DFT results

crystal	symmetry	case	method	result
GeSc2Te4	R-3m	-	LDA	density of states within about 0.2 eV of the Fermi energy 0.934 states/eV per atom
Cr2CoGa	Fm-3m	-	SevenNet-l3i5 (machine-learned potential)	formation energy from the elements 0.09 eV atom⁻¹
Sr2ZnN2	I4/mmm	+2% biaxial strain parallel to (100)	LDA	effective mass of electrons 0.31 m0
GaTe	-	sheet, on the lattice of GaSe	PBEsol+D3	ionization potential (IP) 4.24 eV